Mo2Al3 [P4/m] / DFT-PBEsol (remark: without LO-TO splitting) / highest phonon wavenumber at q = 0 (without LO–TO splitting) 440 cm⁻¹
Tl$_2$CdSnTe$_4$ [I$\bar{4}$2m, #121] / DFT-HSE06 / ΔH$_f$ -0.27 eV atom⁻¹